Calculated properties

| compound | space group | method | result |
|---|---|---|---|
| hexagonal ZrIr₃B₄ | P6₃/m, no. 176 | DFT-r2SCAN | absorption of a small sphere in water (400 to 700 nm) 8.2 μm²/μm³; absorption of a small sphere in water (700 to 1350 nm) 3.9 μm²/μm³ |
| Sc2CoZn | Fm-3m | DFT-r2SCAN | plasma frequency 4.56 eV; rms Fermi velocity 5.13 ×10⁵ m/s; resistivity times mean free path 12.9 ×10⁻¹⁶ Ω m²; spin polarisation of current 57 % |
| orthorhombic Zr₅Mn₄Ga | Pmmm, no. 47 | DFT-r2SCAN | electrons per atom (filled shells, Zr 4d) 3.3; band centre from the Fermi level (filled shells, Zr 4d) -1.54 eV; electrons per atom (filled shells, Mn 3d) 5.6; band centre from the Fermi level (filled shells, Mn 3d) -2.43 eV; electrons per atom (filled shells, Ga 4s) 1.2; band centre from the Fermi level (filled shells, Ga 4s) -6.66 eV |
| tetragonal YIr₂Al₉ | I4₁/amd, no. 141 | DFT-r2SCAN | nearest neighbours (Ir–Al) 2.58 Å; nearest neighbours (Y–Al) 3.27 Å |
| tetragonal EuAl₄ | I4/mmm, no. 139 | DFT-r2SCAN | resistivity times mean free path along worst axis 32.9 ×10⁻¹⁶ Ω m²; spin polarisation of current -16 % |
| orthorhombic AgAlTeSe | I2₁2₁2₁, no. 24 | r²SCAN+rVV10 | hole mass (along a) 0.87 m_e; hole mass (along c) 0.99 m_e; hole mass (along b) 1.1 m_e |
| orthorhombic ScPd₂In₃ | Pmc2₁, no. 26 | DFT-r2SCAN | interband ε2 (3 eV) 13; interband ε2 (5 eV) 6.8 |
| orthorhombic Ca₃LaPt₂ | Pmc2₁, no. 26 | DFT-r2SCAN | states at the Fermi level per eV per atom of its element (Ca 3d) 0.44; states at the Fermi level per eV per atom of its element (La 5d) 1.31; states at the Fermi level per eV per atom of its element (La 4f) 0.096; states at the Fermi level per eV per atom of its element (Pt 5d) 0.12 |